First-principles data

compound; space group; theory; result
La6BiP2S3; C2/m; r2SCAN+rVV10; "average Bader volume of La 23.0 Å3; average Bader volume of Bi 40.8 Å3; average Bader volume of P 32.7 Å3; average Bader volume of S 29.9 Å3"
NaCaRhCl6; P-31c; r2SCAN+rVV10; "average Bader volume of Na 9.4 Å3; average Bader volume of Ca 13.1 Å3; average Bader volume of Rh 13.3 Å3; average Bader volume of Cl 30.1 Å3"